Simulation summary

Calculations on CeIr5 (space group #216) with DFT-PBE yield a D_calc of 17.78 g/cm³, a formation energy ΔEcp relative to the most competing phases of 339 meV per atom, a cohesive energy per atom of 6.91 eV/atom and a total DOS at the Fermi energy of 1.64 per eV per atom.

In experiments on Rb2Te (phase not stated), the density is 3.62 g/cm³ (pycnometric). Calculations on antifluorite Rb2Te with DFT-r2SCAN yield a D_calc of 3.17 g/cm³, a formation energy ΔEcp relative to the most competing phases of -168 meV per atom and a cohesive energy per atom of 2.46 eV/atom.

With DFT-r2SCAN, we obtain for Li3Ru (space group #63) a D_calc of 3.07 g/cm³, a cohesive energy per atom of 2.17 eV/atom and a total DOS at the Fermi energy of 0.599 per eV per atom.

Calculations on ScMnBe4 (space group #65) with DFT-r2SCAN yield a D_calc of 3.24 g/cm³, a formation energy ΔEcp relative to the most competing phases of 86 meV per atom, a cohesive energy per atom of 3.86 eV/atom and a total DOS at the Fermi energy of 0.38 per eV per atom.

With DFT-r2SCAN, we obtain for PmPaO4 (space group #141) a D_calc of 9.05 g/cm³ and a formation energy ΔEcp relative to the most competing phases of 16 meV per atom.

With DFT-r2SCAN, we obtain for AlThF7 (space group #4) a D_calc of 5.16 g/cm³, a formation energy ΔEcp relative to the most competing phases of 7 meV per atom and a cohesive energy per atom of 5.92 eV/atom.

With DFT-r2SCAN, we obtain for Cs2AgH3 (space group P21/c) a D_calc of 3.87 g/cm³ and a cohesive energy per atom of 2.06 eV/atom.

Calculations on Ti3Ni3ZnSi2 (space group #189) with DFT-r2SCAN yield a D_calc of 6.18 g/cm³, a cohesive energy per atom of 4.96 eV/atom and a total DOS at the Fermi energy of 0.726 per eV per atom.

Calculations on Mn2TlSbTe (space group #107) with DFT-r2SCAN yield a D_calc of 6.45 g/cm³, a formation energy ΔEcp relative to the most competing phases of -17 meV per atom and a cohesive energy per atom of 3.02 eV/atom.

With DFT-r2SCAN, we obtain for ZrNbSi (space group #139) a D_calc of 6.48 g/cm³, a formation energy ΔEcp relative to the most competing phases of 6 meV per atom, a cohesive energy per atom of 6.40 eV/atom and a total DOS at the Fermi energy of 0.45 per eV per atom.

With DFT-r2SCAN, we obtain for Sc2FeAlSi (space group #12) a D_calc of 3.80 g/cm³, a formation energy ΔEcp relative to the most competing phases of 94 meV per atom, a cohesive energy per atom of 4.70 eV/atom and a total DOS at the Fermi energy of 0.50 per eV per atom.

In the lab, Lu2O3 (cubic, Ia-3) shows a density of 9.42 g/cm³ (293 K). With DFT-PBE, we obtain for Lu2O3 (space group #62) (no spin) a D_calc of 9.80 g/cm³ and a cohesive energy per atom of 6.95 eV/atom.

Calculations on Hf6FeGa2 (space group #189) (no spin) with DFT-r2SCAN yield a D_calc of 12.25 g/cm³, a cohesive energy per atom of 5.71 eV/atom and a total DOS at the Fermi energy of 1.029 per eV per atom.

In the lab, LiAlO2 (phase not stated) shows a density of 2.55 g/cm³. Calculations on LiAlO2 (space group #122) with DFT-r2SCAN yield a D_calc of 2.72 g/cm³ and a cohesive energy per atom of 5.65 eV/atom.

In experiments on BiSI (Pnma), the density is 6.87 g/cm³ (298 K, X-ray). Calculations on demicheleite-(I) (BiSI) with r²SCAN+rVV10 yield a D_calc of 6.59 g/cm³, a formation energy ΔEcp relative to the most competing phases of -21 meV per atom and a cohesive energy per atom of 2.86 eV/atom.

With DFT-r2SCAN, we obtain for Rh3Tl2S2 (space group R-3m) a D_calc of 9.87 g/cm³, a formation energy ΔEcp relative to the most competing phases of -53 meV per atom, a cohesive energy per atom of 4.18 eV/atom and a total DOS at the Fermi energy of 0.58 per eV per atom.

Calculations on Ga2SnBr8 (space group C2/m) with optB86b-vdW yield a D_calc of 4.01 g/cm³ and a formation energy ΔEcp relative to the most competing phases of 3 meV per atom.

Calculations on TiTeBr (space group #6) with DFT-r2SCAN yield a D_calc of 4.94 g/cm³, a formation energy ΔEcp relative to the most competing phases of 64 meV per atom and a cohesive energy per atom of 3.83 eV/atom.

With DFT-r2SCAN, we obtain for BaNiP2 (space group #63) a D_calc of 4.84 g/cm³, a formation energy ΔEcp relative to the most competing phases of 29 meV per atom and a cohesive energy per atom of 4.27 eV/atom.

In experiments on K2MoO4 (C2/m), the density is 3.105 g/cm³ (monoclinic, X-ray powder diffraction). Calculations on K2MoO4 (space group #12) with DFT-r2SCAN yield a D_calc of 3.12 g/cm³, a formation energy ΔEcp relative to the most competing phases of -135 meV per atom and a cohesive energy per atom of 4.95 eV/atom.

Calculations on Ti3AuC2 MAX phase with DFT-r2SCAN yield a D_calc of 7.98 g/cm³, a cohesive energy per atom of 6.30 eV/atom and a total DOS at the Fermi energy of 0.56 per eV per atom.

Calculations on MnRhSi (space group #189) with DFT-r2SCAN yield a D_calc of 7.45 g/cm³, a cohesive energy per atom of 5.17 eV/atom and a total DOS at the Fermi energy of 0.251 per eV per atom.

When PtSe2 (P-3m1) is measured, the density is 9.53 g/cm³. Calculations on CdI2-type PtSe2 with DFT-PBEsol yield a D_calc of 9.83 g/cm³ and a total DOS at the Fermi energy of 0.27 per eV per atom.

Calculations on ScAg2 (space group I4/mmm) with DFT-r2SCAN yield a D_calc of 7.78 g/cm³, a formation energy ΔEcp relative to the most competing phases of -70 meV per atom, a cohesive energy per atom of 3.55 eV/atom and a total DOS at the Fermi energy of 0.37 per eV per atom.